Computed values

compound	system	theory	remark	¹⁷O isotropic hyperfine coupling constant [MHz]	principal ¹⁷O hyperfine coupling constant of smallest magnitude [MHz]	oxygen-17 principal hyperfine parameter A of intermediate magnitude [MHz]	¹⁷O HFC tensor principal value of greatest magnitude [MHz]
amorphous gallium zinc oxide with an atomic Ga:Zn ratio of 1:5	O atom (neighbours Ga at 1.86 Å (which has 3 O), Ga at 1.90 Å (4 O), Zn at 2.07 Å (5 O), Zn at 2.46 Å (5 O); 2.83 Å from the defect) at an O vacancy holding one H (charge 0; as H on metal; the missing O was bonded to 1 Ga and 2 Zn; nearest metals Zn at 1.6 Å, Ga at 1.9 Å, Zn at 1.9 Å, Zn at 3.1 Å and Zn at 3.5 Å)	DFT-r2SCAN	not checked against measurements; a learned potential made the glass; it may ionize in a larger cell; this form is never the stable one in HSE06	-65.4	-52.5	-52.7	-91.0
amorphous 1:1:4 indium-gallium-zinc oxide	O atom (neighbours Zn at 1.98 Å (which has 5 O), Zn at 2.02 Å (4 O), Zn at 2.06 Å (4 O), In at 2.08 Å (3 O); 4.28 Å from the defect) at an O vacancy holding one H (charge 0; as H on metal; the missing O was bonded to 1 In and 2 Zn; nearest metals Zn at 1.6 Å, In at 2.1 Å, In at 2.5 Å, Ga at 3.0 Å and Zn at 3.0 Å)	HSE06 on r²SCAN geometries	not checked against measurements; a learned potential made the glass; this form is never the stable one in HSE06	-46.6	-33.0	-33.5	-73.3
amorphous 1:2:1 indium-gallium-zinc oxide	O atom (neighbours Ga at 1.88 Å (which has 3 O), Zn at 1.95 Å (5 O), Zn at 2.06 Å (4 O), In at 2.18 Å (6 O); 2.83 Å from the defect) at an O vacancy (charge +1; the missing O was bonded to 3 Ga; nearest metals Ga at 1.8 Å, Ga at 1.9 Å, Ga at 2.2 Å, Zn at 2.8 Å and Ga at 3.5 Å)	LAK on r²SCAN geometries	not checked against measurements; a learned potential made the glass; this form is never the stable one in HSE06	-60.3	-50.0	-50.1	-80.8
amorphous gallium zinc oxide with an atomic Ga:Zn ratio of 1:1	O atom (neighbours Ga at 1.84 Å (which has 4 O), Zn at 1.98 Å (4 O), Zn at 2.02 Å (3 O), Zn at 2.08 Å (5 O); 3.36 Å from the defect) at an O vacancy holding one H (charge 0; as H on metal; the missing O was bonded to 1 Ga and 3 Zn; nearest metals Zn at 1.8 Å, Ga at 1.9 Å, Zn at 1.9 Å, Zn at 2.0 Å and Zn at 3.7 Å)	DFT-r2SCAN	not checked against measurements; a learned potential made the glass; it may ionize in a larger cell; this form is never the stable one in HSE06	-51.8	-44.3	-44.5	-66.5
amorphous 4:1:1 indium-gallium-zinc oxide	O atom (neighbours In at 2.10 Å (which has 4 O), Zn at 2.13 Å (5 O), In at 2.27 Å (6 O), In at 2.29 Å (4 O); 3.31 Å from the defect) at an O vacancy with one H 3.5 Å away (charge 0; as H on metal; the missing O was bonded to 2 In, 1 Ga and 1 Zn; the metals nearest to the vacant site are Zn at 1.9 Å, In at 1.9 Å, Zn at 2.7 Å, In at 2.7 Å and In at 3.5 Å)	LAK on r²SCAN geometries	not checked against measurements; a learned potential made the glass; it may ionize in a larger cell; this form is never the stable one in HSE06	-64.4	-55.0	-55.3	-83.0
amorphous 1:4:1 indium-gallium-zinc oxide	O atom (neighbours Ga at 1.85 Å (which has 4 O), Zn at 2.01 Å (4 O), Zn at 2.07 Å (5 O); 3.06 Å from the defect) at an O vacancy holding one H (charge 0; as H on metal; the missing O was bonded to 1 In, 1 Ga and 1 Zn; nearest metals Zn at 2.3 Å, Ga at 2.4 Å, In at 2.6 Å, Ga at 2.9 Å and Zn at 3.1 Å)	DFT-r2SCAN	not checked against measurements; a learned potential made the glass; this form is never the stable one in HSE06	-100	-81.0	-81.0	-139
amorphous 1:3:6 indium-gallium-zinc oxide	O atom (neighbours Ga at 1.83 Å (which has 4 O), Ga at 2.00 Å (4 O), In at 2.22 Å (6 O); 5.35 Å from the defect) at an O vacancy holding one H (charge 0; as H on metal; the missing O was bonded to 1 Ga and 3 Zn; nearest metals Zn at 1.5 Å, Ga at 2.0 Å, Zn at 2.5 Å, Ga at 3.1 Å and Zn at 3.1 Å)	DFT-r2SCAN	not checked against measurements; a learned potential made the glass; this form is never the stable one in HSE06	-38.7	-28.1	-28.3	-59.5
InGaZnO4 in a low-density amorphous state at 4.75 g/cm³	O atom (neighbours Zn at 1.89 Å (which has 3 O), Zn at 1.89 Å (4 O), In at 2.11 Å (4 O); 4.36 Å from the defect) at an O vacancy holding one H (charge 0; as H on metal; the missing O was bonded to 3 In; nearest metals In at 2.2 Å, In at 2.3 Å, In at 2.4 Å, Zn at 3.2 Å and In at 3.7 Å)	HSE06 on r²SCAN geometries	not checked against measurements; a learned potential made the glass; it may ionize in a larger cell; this form is never the stable one in HSE06	-36.1	-28.9	-29.0	-50.4
amorphous 5:1:6 indium-gallium-zinc oxide	O atom (neighbours Zn at 1.83 Å (which has 3 O), Zn at 1.89 Å (4 O), Zn at 2.00 Å (4 O); 2.74 Å from the defect) at an O vacancy (charge +1; the missing O was bonded to 2 In and 2 Zn; nearest metals Zn at 2.1 Å, In at 2.1 Å, Zn at 2.2 Å, In at 2.3 Å and Ga at 3.7 Å)	HSE06 on r²SCAN geometries	not checked against measurements; a learned potential made the glass; the structure isn't a minimum in HSE06; it may ionize in a larger cell; this form is never the stable one in HSE06	-50.3	-44.1	-44.7	-62.1
amorphous indium gallium oxide with an atomic In:Ga ratio of 1:2	O atom (neighbours Ga at 1.88 Å (which has 3 O), Ga at 1.96 Å (5 O), Ga at 2.13 Å (6 O), In at 2.30 Å (6 O); 3.51 Å from the defect) at an O vacancy holding one H (charge 0; as H on metal; the missing O was bonded to 1 In and 2 Ga; nearest metals Ga at 1.8 Å, Ga at 1.9 Å, In at 2.5 Å, In at 3.3 Å and Ga at 3.4 Å)	DFT-r2SCAN	not checked against measurements; a learned potential made the glass; this form is never the stable one in HSE06	-52.5	-42.7	-43.1	-71.7
amorphous 3:2:1 indium-gallium-zinc oxide	O atom (neighbours Ga at 1.87 Å (which has 3 O), In at 2.14 Å (5 O), In at 2.28 Å (6 O), In at 2.49 Å (5 O); 2.58 Å from the defect) at an O vacancy with one H 3.4 Å away (charge 0; as H on metal; the missing O was bonded to 2 In and 2 Ga; the metals nearest to the vacant site are Ga at 1.9 Å, In at 2.0 Å, Zn at 2.2 Å, Ga at 2.9 Å and Zn at 3.7 Å)	LAK on r²SCAN geometries	not checked against measurements; a learned potential made the glass; this form is never the stable one in HSE06	-76.0	-53.0	-53.0	-122
amorphous In-Zn oxide (In:Zn = 1:2)	O atom (neighbours Zn at 1.89 Å (which has 4 O), Zn at 1.96 Å (3 O), Zn at 1.99 Å (4 O), In at 2.44 Å (6 O); 3.7 Å from the defect) at an O vacancy holding one H (charge 0; as H on metal; the missing O was bonded to 1 In and 3 Zn; nearest metals Zn at 2.0 Å, Zn at 2.3 Å, Zn at 2.3 Å, In at 2.4 Å and Zn at 2.7 Å)	DFT-r2SCAN	not checked against measurements; a learned potential made the glass; it may ionize in a larger cell; this form is never the stable one in HSE06	-67.2	-52.9	-53.1	-95.7
amorphous gallium zinc oxide with an atomic Ga:Zn ratio of 1:2	O atom (neighbours Ga at 1.88 Å (which has 3 O), Zn at 1.95 Å (4 O), Zn at 2.01 Å (4 O), Zn at 2.17 Å (4 O); 3.53 Å from the defect) at an O vacancy holding one H (charge 0; as H on metal; the missing O was bonded to 2 Ga and 1 Zn; nearest metals Zn at 1.6 Å, Ga at 1.9 Å, Ga at 2.1 Å, Zn at 3.1 Å and Zn at 3.5 Å)	LAK on r²SCAN geometries	not checked against measurements; a learned potential made the glass; this form is never the stable one in HSE06	-58.1	-43.8	-43.9	-86.6
amorphous 2:3:1 indium-gallium-zinc oxide	O atom (neighbours Ga at 1.82 Å (which has 4 O), Ga at 1.83 Å (3 O), In at 2.22 Å (6 O); 4.03 Å from the defect) at an O vacancy holding one H (charge 0; as H on metal; the missing O was bonded to 3 In; nearest metals In at 2.0 Å, In at 2.1 Å, Ga at 2.4 Å, In at 2.6 Å and Ga at 3.1 Å)	LAK on r²SCAN geometries	not checked against measurements; a learned potential made the glass; it may ionize in a larger cell; this form is never the stable one in HSE06	-49.5	-37.2	-37.3	-74.2
amorphous indium zinc oxide with an atomic In:Zn ratio of 1:5	O atom (neighbours Zn at 1.96 Å (which has 4 O), In at 2.09 Å (5 O), Zn at 2.12 Å (5 O), In at 2.19 Å (4 O); 3.59 Å from the defect) at an O vacancy holding one H (charge 0; as H on metal; the missing O was bonded to 3 In; nearest metals In at 2.1 Å, In at 2.2 Å, In at 2.8 Å, In at 3.5 Å and Zn at 3.6 Å)	HSE06 on r²SCAN geometries	not checked against measurements; a learned potential made the glass; it may ionize in a larger cell; this form is never the stable one in HSE06	-55.3	-44.8	-45.1	-76.0